| formula | space group | method | result |
|---|---|---|---|
| TaNbMo2 | F-43m | hybrid DFT (HSE06) | calculated energy band gap 0.00 eV |
| YInSe2 | #166 | SevenNet-l3i5 (machine-learned potential) | ΔE_f -1.28 eV atom⁻¹ |
| In3Ga4PAs6 | #8 | hybrid DFT (HSE06) | calculated direct band gap 0.872 eV; hole effective mass m_h* harmonically averaged over directions 0.125 m₀ |
| MgPd2Ag3 | #191 | WC | D(E) averaged from about 0.2 eV below to about 0.2 eV above E_F 0.300 states/eV per atom |
| Pb4Sn2SeTe5 | P3m1 | DFT (PBEsol) | ΔE_f -0.37 eV atom⁻¹ |
| KAuSeS | #26 | TASK | hole effective mass m_h* harmonically averaged over directions 1.799 m₀ |
| ordered In0.5Ga0.5Pd | #63 | DFT-LDA | D(E) averaged from about 0.2 eV below to about 0.2 eV above E_F 0.356 states/eV per atom |
| Ti2RuAl3 | #156 | DFT (PBEsol) | cell volume per atom 15.7 Å³/atom |